## NiInZrSe3 (space group Cmcm)
r²SCAN results
volume: 22.7 Å³/atom

## RbTlV₂Cl₈ (space group R-3, rhombohedral)
HSE results
calculated band gap: 3.39 eV

## B2 MgAu (space group Pm-3m)
r²SCAN results
absorption of a small sphere in water (400 to 700 nm): 6.8 μm²/μm³
absorption of a small sphere in water (700 to 1350 nm): 2.3 μm²/μm³

## Ca₂Cu₂Ga (space group Immm, orthorhombic)
r²SCAN results
formation energy: -0.30 eV/atom

## CaLa5S8 (space group I-4)
r²SCAN results
shear modulus: 33.6 GPa
Young's modulus: 87.2 GPa
Poisson ratio: 0.30
density: 4.94 g/cm³
hydrostatic bulk modulus: 71.6 GPa
universal anisotropy index: 0.23

## LaScCo10 (space group Pmmm)
r²SCAN results
site moments (La): -0.27 μB
site moments (Sc): -0.34 μB

## Ca₂SnN₂ (space group Cmce, orthorhombic)
r²SCAN results
field gradient Vzz (Sn): 17.6 ×10²¹ V/m²
field gradient's asymmetry (Sn): 0.37

## Li₂CoSnO₄ (space group P2/m, monoclinic)
HSE results
calculated band gap: 3.44 eV